Computed values

TiNbVMo (space group F-43m) | DFT (r2SCAN) | max. atomic-sphere spin moment ms: 1.86 μB
Tl3W2Cl9 (space group P63/mmc) | r²SCAN+U+rVV10 | max. atomic-sphere spin moment ms: 1.75 μB | relative energy of the lowest-lying non-altermagnetic spin structure (lowest altermagnet taken as zero): -4.6 meV per magnetic atom
Mn3Rh4Ga (space group I4/mmm) | DFT (r2SCAN) | max. atomic-sphere spin moment ms: 3.92 μB
YMnSi (space group P4/nmm) | DFT (r2SCAN) | max. atomic-sphere spin moment ms: 3.59 μB
Sn3VBr8 (space group R-3m) | r²SCAN+U+rVV10 | max. atomic-sphere spin moment ms: 2.61 μB
Cr4P3 (space group C2/m) | DFT (r2SCAN) | max. atomic-sphere spin moment ms: 2.65 μB
Cr3Ir7 (space group C2/m) | DFT (r2SCAN) | max. atomic-sphere spin moment ms: 2.54 μB
K2La2IrO7 (space group R-3c) | DFT (r2SCAN) | max. atomic-sphere spin moment ms: 1.16 μB | relative energy of the lowest-lying non-altermagnetic spin structure (lowest altermagnet taken as zero): -15 meV per magnetic atom
LaCo2GaC (space group Cmcm) | DFT (r2SCAN) | max. atomic-sphere spin moment ms: 1.02 μB
K2Cu3Ge5O14 (space group P-1) | r²SCAN+U | max. atomic-sphere spin moment ms: 0.71 μB
Ca2Mn(BO3)2 (space group C2/m) | r²SCAN+U | max. atomic-sphere spin moment ms: 4.23 μB
BiSc2RuO8 (space group Cmmm) | DFT (r2SCAN) | max. atomic-sphere spin moment ms: 0.57 μB